Computed values

When Pd2PtSn (space group P4/mmm) (-4.5% biaxial strain in the (001) plane, other dimensions held) is calculated with LAK (remark: doubtful: the average over energy may be far from the value at the Fermi level itself, and can even change the other way), the density of electronic states g(E) within roughly 0.2 eV on either side of the Fermi level is 0.263 states/eV per atom. When GaAu2Sr (space group C2/m) (constrained to the SrCu2Ga lattice) is calculated with r2SCAN, the density of electronic states g(E) within roughly 0.2 eV on either side of the Fermi level is 0.462 states/eV per atom and the average Fermi velocity is 7.688 10⁵ m/s. When PtTa2 (space group I4/mcm) is calculated with HSE12, the density of electronic states g(E) within roughly 0.2 eV on either side of the Fermi level is 0.421 states/eV per atom. When Pd3CoFe2 (space group P2/m) is calculated with r2SCAN, the density of electronic states g(E) within roughly 0.2 eV on either side of the Fermi level is 0.595 states/eV per atom, the spin polarisation near the Fermi level is -60.31 % and the highest spin magnetic moment among all atomic sites is 3.333 μ_B. When PtZrHfSe6 (space group P3m1) (+1% (0001) biaxial strain) is calculated with LDA, the density of electronic states g(E) within roughly 0.2 eV on either side of the Fermi level is 0.169 states/eV per atom, the elastic strain energy is 2.091 meV/atom and the average in-plane normal stress (+ tensile, − compressive) is 1.531 GPa. When Nb3Se (space group Pm-3n) is calculated with HSE03, the density of electronic states g(E) within roughly 0.2 eV on either side of the Fermi level is 0.517 states/eV per atom. When Al2Co2Si (space group P-3m1) (-2% strain applied along the [0001] axis) is calculated with r2SCAN, the density of electronic states g(E) within roughly 0.2 eV on either side of the Fermi level is 0.586 states/eV per atom, the elastic strain energy is 4.899 meV/atom and the σ_uniaxial (tensile > 0) is -6.303 GPa. We ran LDA+SOC on Zn2Fe2Ge (space group P-3m1) and found that its density of electronic states g(E) within roughly 0.2 eV on either side of the Fermi level is 0.755 states/eV per atom, its highest spin magnetic moment among all atomic sites is 1.810 μ_B and its maximum absolute site-resolved orbital moment m_orb is 0.058 μ_B.